DFT results

Calculations on orthorhombic ZnBeS2 (Pna21, No. 33) with r2SCAN meta-GGA yield a maximum longitudinal piezoelectric modulus e of 0.06 C/m², an effective d33 along the optimum direction of 0.5 pC/N, a maximum shear piezoelectric coefficient d of 1.1 pC/N, an unsigned hydrostatic piezo coefficient dh of 0.5 pC/N, a maximum longitudinal piezoelectric voltage coefficient of 7.7 mV m/N and a largest squared thickness coupling factor of 0.0 %.
Calculations on ZnTiNb2O8 (P2) with r2SCAN meta-GGA yield a maximum longitudinal piezoelectric modulus e of 4.20 C/m², an unsigned hydrostatic piezo coefficient dh of 1.2 pC/N, a maximum longitudinal piezoelectric voltage coefficient of 30.5 mV m/N and a max. e31,f (clamped film) of 6.00 C/m².
Calculations on cubic Mn3B7O13I (F-43c, No. 219) with r2SCAN+U and HSE06 yield a maximum longitudinal piezoelectric modulus e of 0.84 C/m², an effective d33 along the optimum direction of 5.6 pC/N, a maximum shear piezoelectric coefficient d of 9.7 pC/N, an unsigned hydrostatic piezo coefficient dh of 0.0 pC/N, a maximum longitudinal piezoelectric voltage coefficient of 50.1 mV m/N and a largest squared thickness coupling factor of 2.5 %.
Calculations on monoclinic BaSi7N10 (Pc, No. 7) with r2SCAN meta-GGA yield a maximum longitudinal piezoelectric modulus e of 0.27 C/m², an effective d33 along the optimum direction of 1.5 pC/N, a maximum shear piezoelectric coefficient d of 2.3 pC/N, an unsigned hydrostatic piezo coefficient dh of 0.5 pC/N, a maximum longitudinal piezoelectric voltage coefficient of 13.0 mV m/N and a largest squared thickness coupling factor of 0.2 %.